Within GGA-PBEsol, ScCoSi$_{2}$ (Cmcm) (compare: mixture) is found to have a band gap calculated with the PBEsol functional of 0.00 eV.
CaCdSn (P$\bar{6}$2m) (compare: structure) was studied in GGA-PBEsol, where its band gap calculated with the PBEsol functional equals 0.00 eV.